Hf5N8Sc3 [#166] by DFT-r2SCAN (remark: metallic, and in good metals electrons carry most of the heat) → K/G 1.36, longitudinal sound velocity v_L 6.99 km s⁻¹, transverse acoustic velocity 4.26 km s⁻¹, Debye-averaged speed of sound 4.71 km s⁻¹, Debye characteristic temperature 621 K, theoretical minimum κ_L 1.7 W/mK
LuCrO4 [I4122] by r2SCAN+U → K/G 2.69, longitudinal sound velocity v_L 5.90 km s⁻¹, transverse acoustic velocity 2.94 km s⁻¹, Debye-averaged speed of sound 3.30 km s⁻¹, Debye characteristic temperature 422 K, theoretical minimum κ_L 1.2 W/mK